Simulation summary

| Crystal | Symmetry | Theory | Result |
|---|---|---|---|
| ordered Ba1.5Ca0.5Pd | #12 | r2SCAN+rVV10 | elastic stiffness constant C46 1.5 GPa |
| Na4Y3CrS8 | #166 | r2SCAN | Curie-Weiss temperature θ_CW -19 K |
| Ti4ZnSi7 | I-4m2 | r2SCAN | Re ε_r at 633 nm wavelength 10; imaginary part of the dielectric function at 633 nm 24 |
| Zr3Ir2Cu | #65 | r2SCAN | mean atomic volume 17.7 Å^3/atom |
| AuSb2As2 | #12 | r2SCAN+rVV10 | perceptual lightness L* 90; CIELAB red-green coordinate a* 1; color parameter b* 0.00; CIELAB chroma C* 1 |
| Pr4Si3S12 | R3c | r2SCAN | ⟨q_Bader⟩(Pr) 2.02 e; ⟨q_Bader⟩(Si) 2.71 e; ⟨q_Bader⟩(S) -1.35 e |
| Ba3Pt8Au | R3m | r2SCAN | shortest Pt–Pt bond length 2.72 angstrom; shortest Pt–Au bond length 3.11 angstrom; shortest Ba–Pt bond length 3.13 angstrom |
| CoRh2Pt3 | P21/m | r2SCAN | shortest Co–Pt bond length 2.66 angstrom; shortest Rh–Pt bond length 2.66 angstrom; shortest Pt–Pt bond length 2.68 angstrom |
| ScPd2Sb | #59 | r2SCAN | magnitude of the Pd quadrupole coupling constant 43.5 MHz; highest Pd NQR frequency 12.6 MHz; main component V_zz of the EFG tensor at Sb -17.9 ×10²¹ V/m²; EFG asymmetry parameter η at the Sb site 0.15; magnitude of the Sb quadrupole coupling constant 235 MHz; highest Sb NQR frequency 70.3 MHz |
| YNiAl4 | #63 | r2SCAN | Im ε_inter at ħω = 0.5 eV 56; Im ε_inter at ħω = 0.75 eV 46; Im ε_inter at ħω = 1 eV 33; Im ε_inter at ħω = 1.25 eV 31; Im ε_inter at ħω = 1.5 eV 29; Im ε_inter at ħω = 2 eV 23 |
| NiFe3V2(PO4)6 | #1 | r2SCAN+U | hull distance 79 meV atom⁻¹; density ρ 3.54 g/cm^3 |
| Y3Au8Al3 | C2/m | r2SCAN | shortest Au–Al bond length 2.46 angstrom; shortest Y–Au bond length 3.02 angstrom |